crystal; symmetry; system; method; remark; result
L21 InAu₂Y; -; neutral vacant indium site (Va_{In}), in the indium-rich limit; r2SCAN; ends as Au on In's site beside a vacancy of Au; ΔEf 1.16 eV
Ga₂Si₂O₇; P2₁/c; silicon-on-gallium antisite defect (Si_{Ga}), at the chemical potential limit most favorable to the defect; r²SCAN with HSE06 band edges; further charges may be stable; "formation energy (charge +1, Fermi level at VBM) -2.46 eV; formation energy (charge 0, Fermi level at VBM) 2.18 eV"
RhBa₂; C2/m; -; r²SCAN+rVV10; -; "interlayer distance in the bulk crystal 7.27 angstrom; closest atomic contact between neighboring layers 4.66 angstrom"
La₂Te; I4/mmm; (101) slab, outermost layer half a plane of La, subsurface La and La; r²SCAN+rVV10; -; work function 2.85 eV